Calculated properties

Br-terminated Si(100)-(2×1) (one Br per dimer atom), one impact of a neutral 25 eV Br atom, θ = 0°, impact point 0.1 Å from the uppermost Si atom, impact parameter 0.77 Å to an Br at +2.1 Å and 0.10 Å to an Si at 0 Å relative to the top, Ts = 0 K, depth positive below the highest host atom, negative above
functional: r2SCAN molecular dynamics
remark: one trajectory, not a mean
kinetic energy of the slab (at 47.8 fs): 15.28 eV
kinetic energy of the slab (at 63.9 fs): 16.65 eV
kinetic energy of the slab (at 160.2 fs): 9.11 eV
kinetic energy of the slab (at 285.5 fs): 9.38 eV
kinetic energy of the slab (at 369.5 fs): 6.86 eV
kinetic energy of the slab (at 495.2 fs): 6.22 eV

bare amorphous Al2O3, one impact of a neutral 50 eV Ar atom, incident along the normal, on a line that passes 0.83 Å from O 1.5 Å below the top and 1.21 Å from Al 1.9 Å below the top, slab at 0 K, depths below the host's highest atom, negative above it
functional: r2SCAN molecular dynamics
remark: one trajectory, not a mean; a learned potential made the glass
kinetic energy of the slab (at 26.5 fs): 20.85 eV
kinetic energy of the slab (at 36.1 fs): 23.14 eV
kinetic energy of the slab (at 70.1 fs): 15.65 eV
kinetic energy of the slab (at 113.7 fs): 14.72 eV
kinetic energy of the slab (at 217.4 fs): 18.06 eV
kinetic energy of the slab (at 298.7 fs): 12.66 eV

clean monoclinic HfO2(-111) surface, one impact of a neutral 25 eV Br atom, θi = 0°, aimed at a spot 0.1 Å from the highest-lying Hf atom, trajectory line 1.69 Å from O lying at the top and 0.10 Å from Hf lying 0.9 Å below the top, T = 0 K, depth counted down from the host's highest atom, negative above it
functional: r2SCAN molecular dynamics
remark: the total energy wasn't well conserved; one trajectory, not a mean
kinetic energy of the slab (at 551.4 fs): 5.81 eV

isolated graphene monolayer, one impact of a neutral 5 eV F atom, incident along the normal, aimed at a point 0.1 Å from the highest C atom, on a line that passes 0.10 Å from C at the top and 1.36 Å from C at the top, slab at 0 K, depths below the host's highest atom, negative above it
functional: r2SCAN molecular dynamics
remark: the total energy wasn't well conserved; one trajectory, not a mean
kinetic energy of the slab (at 94.6 fs): 2.71 eV

bare Mo(110), one impact of a neutral 25 eV Ne atom, incident along the normal, on a line that passes 0.87 Å from Mo at the top and 0.84 Å from Mo 2.1 Å below the top, slab at 0 K, depths below the host's highest atom, negative above it
functional: r2SCAN molecular dynamics
remark: one trajectory, not a mean
kinetic energy of the slab (at 0.8 fs): 0.00 eV
kinetic energy of the slab (at 5 fs): 0.00 eV
kinetic energy of the slab (at 9.3 fs): 0.00 eV
kinetic energy of the slab (at 13.5 fs): 0.01 eV
kinetic energy of the slab (at 19.6 fs): 2.00 eV
kinetic energy of the slab (at 27 fs): 7.16 eV

GaN(0001) with three Cl for every four top Ga atoms, one impact of a neutral 35 eV Ar atom, perpendicular incidence, impact site 0.1 Å from the centre of the largest hollow among the top atoms, path missing Ga (0.1 Å below the top) by 0.89 Å and N (0.7 Å below the top) by 0.96 Å, slab temperature 0 K, depth origin at the host's highest atom, increasing downward
functional: r2SCAN molecular dynamics
remark: one trajectory, not a mean
kinetic energy of the slab (at 1 fs): 0.00 eV
kinetic energy of the slab (at 6 fs): 0.00 eV
kinetic energy of the slab (at 11 fs): 0.00 eV
kinetic energy of the slab (at 16.1 fs): 0.07 eV
kinetic energy of the slab (at 21.5 fs): 0.50 eV
kinetic energy of the slab (at 27 fs): 1.61 eV

clean (100) surface of TiN, one impact of a neutral 5 eV F atom, normal incidence, aimed 0.1 Å from the highest Ti atom, along a line passing 0.10 Å from Ti 0.2 Å below the top and 0.10 Å from N 2.2 Å below the top, slab at 0 K, depths measured down from the host's highest atom, negative above it
functional: r2SCAN molecular dynamics
remark: the total energy wasn't well conserved; one trajectory, not a mean
kinetic energy of the slab (at 77.3 fs): 2.47 eV
kinetic energy of the slab (at 119.4 fs): 2.06 eV

clean (100) surface of MgO, one impact of a neutral 15 eV Ar atom, impinging along the normal 0.1 Å from the top atom (O), path 0.09 Å from O at the top and 0.10 Å from Mg sunk 2.1 Å below the top, 0 K substrate, depth positive below the host's top atom, negative above
functional: r2SCAN molecular dynamics
remark: the total energy wasn't well conserved; one trajectory, not a mean
kinetic energy of the slab (at 76.3 fs): 4.37 eV
kinetic energy of the slab (at 94.1 fs): 6.64 eV
kinetic energy of the slab (at 109.1 fs): 5.56 eV
kinetic energy of the slab (at 124.1 fs): 5.30 eV
kinetic energy of the slab (at 139.1 fs): 6.05 eV
kinetic energy of the slab (at 181.1 fs): 3.54 eV